According to LAK on r²SCAN geometries, a Zn atom (bonded to 4 O; 3.63 Å from the defect) at an O vacancy holding two H (charge +2; as one H on metal and a hydroxyl; the missing O was bonded to 4 In; nearest metals In at 2.2 Å, In at 2.2 Å, In at 2.5 Å, Zn at 3.0 Å and In at 3.1 Å) in amorphous 2:1:3 indium-gallium-zinc oxide (remark: such values missed their lab check; a learned potential made the glass; includes a lasting rearrangement of the glass) has a ⁶⁷Zn quadrupolar coupling constant C_Q of 16.2 MHz. At the LAK on r²SCAN geometries level, a Zn atom (bonded to 4 O at 1.92 to 1.98 Å) in amorphous In-Zn-O with In:Zn = 1:5 (defect-free, quenched sample 4) (remark: such values missed their lab check; a learned potential made the glass; the sign means little, as η is near 1) shows a ⁶⁷Zn quadrupolar coupling constant C_Q of 20.9 MHz. According to r²SCAN with semicore states, a Zn atom (bonded to 4 O at 1.95 to 2.09 Å) in amorphous Ga-Zn oxide (Ga:Zn = 1:5) (defect-free, quenched sample 4) (remark: such values missed their lab check; a learned potential made the glass; the sign means little, as η is near 1) has a ⁶⁷Zn quadrupolar coupling constant C_Q of 8.6 MHz. At the HSE06 on r²SCAN geometries level, a Zn atom (bonded to 4 O; 3.84 Å from the defect) at an O vacancy holding one H (charge +1; as H on metal; the missing O was bonded to 3 In and 1 Zn; nearest metals In at 2.1 Å, In at 2.2 Å, In at 2.6 Å, Zn at 3.3 Å and In at 3.4 Å) in amorphous In-Zn-O with In:Zn = 5:1 (remark: such values missed their lab check; a learned potential made the glass) shows a ⁶⁷Zn quadrupolar coupling constant C_Q of 25.1 MHz. At the DFT-r2SCAN level, a Zn atom (bonded to 4 O; 3.96 Å from the defect) at an O vacancy (charge 0; the missing O was bonded to 1 In and 2 Zn; nearest metals Zn at 1.6 Å, Zn at 1.7 Å, In at 1.8 Å, Zn at 2.8 Å and In at 3.0 Å) in amorphous 1:1:4 indium-gallium-zinc oxide (remark: such values missed their lab check; a learned potential made the glass) shows a ⁶⁷Zn quadrupolar coupling constant C_Q of -33.2 MHz and a quadrupole asymmetry parameter η of 0.65. According to DFT-r2SCAN, a Zn atom (bonded to 4 O; 3.63 Å from the defect) at an O vacancy holding one H (charge +1; as H on metal; the missing O was bonded to 2 Ga and 1 Zn; nearest metals Ga at 1.8 Å, Zn at 2.1 Å, Ga at 2.7 Å, Ga at 3.6 Å and Ga at 3.6 Å) in amorphous Ga-Zn-O with Ga:Zn = 2:1 (remark: such values missed their lab check; a learned potential made the glass) has a ⁶⁷Zn quadrupolar coupling constant C_Q of 8.2 MHz and a quadrupole asymmetry parameter η of 0.24. According to HSE06 on r²SCAN geometries, a Zn atom (bonded to 4 O; 2.51 Å from the defect) at two interstitial H from a split H2 (charge 0; as one H on metal and a hydroxyl; the metals nearest to either H are Zn at 1.8 Å, In at 2.0 Å, Zn at 2.5 Å, In at 2.6 Å and In at 2.6 Å) in amorphous In-Zn oxide (In:Zn = 2:1) (remark: such values missed their lab check; a learned potential made the glass) has a ⁶⁷Zn quadrupolar coupling constant C_Q of 29.7 MHz. At the DFT-r2SCAN level, a Zn atom (bonded to 4 O; 3.42 Å from the defect) (the higher in coupling of 2 such) at an O vacancy holding one H (charge -1; as H on metal; the missing O was bonded to 4 Zn; nearest metals Zn at 1.8 Å, Zn at 1.8 Å, Zn at 2.0 Å, Zn at 2.1 Å and Zn at 2.9 Å) in amorphous In-Zn-O with In:Zn = 1:2 (remark: such values missed their lab check; a learned potential made the glass; it may ionize in a larger cell; metals trap two of the electrons, and in HSE06 such forms are almost never as stable as charge +1) shows a ⁶⁷Zn quadrupolar coupling constant C_Q of 18.7 MHz and a quadrupole asymmetry parameter η of 0.67. According to DFT-r2SCAN, a Zn atom (bonded to 4 O; 2.92 Å from the defect) at interstitial H (charge -1; as a hydroxyl; nearest metals Zn at 2.4 Å, In at 2.4 Å, Zn at 2.4 Å, In at 2.5 Å and Zn at 2.9 Å) in amorphous In-Ga-Zn oxide (In:Ga:Zn = 5:1:6) (remark: such values missed their lab check; a learned potential made the glass; the structure isn't a minimum in HSE06; it may ionize in a larger cell; metals trap two of the electrons, and in HSE06 such forms are almost never as stable as charge +1) has a ⁶⁷Zn quadrupolar coupling constant C_Q of -16.1 MHz and a quadrupole asymmetry parameter η of 0.62. At the HSE06 on r²SCAN geometries level, a Zn atom (bonded to 4 O; 3.04 Å from the defect) at an O vacancy with one H 2.2 Å away (charge -1; as H on metal; the missing O was bonded to 2 Ga and 2 Zn; the metals nearest to the vacant site are Ga at 1.4 Å, Ga at 1.6 Å, Zn at 2.1 Å, Zn at 2.6 Å and Zn at 2.7 Å) in amorphous Ga-Zn-O with Ga:Zn = 1:1 (remark: such values missed their lab check; a learned potential made the glass; metals trap two of the electrons) shows a ⁶⁷Zn quadrupolar coupling constant C_Q of 15.4 MHz. At the HSE06 on r²SCAN geometries level, a Zn atom (bonded to 3 O and 1 H; to 4 O without the defect; 1.65 Å from the defect) at an O vacancy holding one H (charge -1; as H on metal; the missing O was bonded to 1 In and 3 Zn; nearest metals Zn at 1.9 Å, Zn at 2.0 Å, Zn at 2.1 Å, In at 2.2 Å and Zn at 3.1 Å) in amorphous In-Zn-O with In:Zn = 1:3 (remark: such values missed their lab check; a learned potential made the glass; it may ionize in a larger cell; metals trap two of the electrons, and in HSE06 such forms are almost never as stable as charge +1; the sign means little, as η is near 1) shows a ⁶⁷Zn quadrupolar coupling constant C_Q of -20.7 MHz. At the LAK on r²SCAN geometries level, a Zn atom (neighbours O at 1.92, 1.92 and 2.06 Å; H at 1.72 Å; nearest metal In at 2.80 Å; 1.72 Å from the defect) at an O vacancy with one H 2.2 Å away (charge -1; as H on metal; the missing O was bonded to 2 In and 1 Ga; the metals nearest to the vacant site are In at 1.4 Å, In at 1.9 Å, Ga at 2.9 Å, Zn at 3.0 Å and Ga at 3.1 Å) in low-density amorphous structure of InGaZnO₄ at 5.53 grams per cubic centimetre (remark: such values missed their lab check; a learned potential made the glass; it may ionize in a larger cell; metals trap two of the electrons, and in HSE06 such forms are almost never as stable as charge +1) shows a ⁶⁷Zn quadrupolar coupling constant C_Q of -27.8 MHz and a quadrupole asymmetry parameter η of 0.62. At the HSE06 on r²SCAN geometries level, a Zn atom (bonded to 4 O; 3.14 Å from the defect) at an O vacancy (charge +2; the missing O was bonded to 1 Ga and 2 Zn; nearest metals Zn at 2.4 Å, Zn at 2.5 Å, Ga at 3.0 Å, Zn at 3.1 Å and Ga at 3.3 Å) in amorphous 1:1:2 indium-gallium-zinc oxide (remark: such values missed their lab check; a learned potential made the glass) shows a ⁶⁷Zn quadrupolar coupling constant C_Q of 21.1 MHz. According to HSE06 on r²SCAN geometries, a Zn atom (bonded to 3 O and 1 H; to 4 O without the defect; 1.66 Å from the defect) at an O vacancy holding two H (charge 0; as two H on metals; the missing O was bonded to 2 In, 1 Ga and 1 Zn; nearest metals Zn at 1.7 Å, Ga at 2.0 Å, In at 2.8 Å, In at 2.8 Å and In at 3.2 Å) in amorphous In-Ga-Zn oxide (In:Ga:Zn = 3:2:1) (remark: such values missed their lab check; a learned potential made the glass; includes a lasting rearrangement of the glass) has a ⁶⁷Zn quadrupolar coupling constant C_Q of 17.1 MHz. According to LAK on r²SCAN geometries, a Zn atom (bonded to 4 O; 3.60 Å from the defect) at an O vacancy holding one H (charge -1; as H on metal; the missing O was bonded to 2 In and 1 Ga; nearest metals Ga at 1.6 Å, In at 1.6 Å, In at 2.8 Å, Ga at 3.2 Å and Zn at 3.5 Å) in amorphous 2:1:2 indium-gallium-zinc oxide (remark: such values missed their lab check; a learned potential made the glass; it may ionize in a larger cell; metals trap two of the electrons, and in HSE06 such forms are almost never as stable as charge +1) has a ⁶⁷Zn quadrupolar coupling constant C_Q of -19.8 MHz. According to r²SCAN with semicore states, a Zn atom (bonded to 5 O at 1.97 to 2.26 Å) in amorphous In-Ga-Zn oxide (In:Ga:Zn = 5:1:3) (defect-free, quenched sample 6) (remark: such values missed their lab check; a learned potential made the glass) has a ⁶⁷Zn quadrupolar coupling constant C_Q of 22.9 MHz.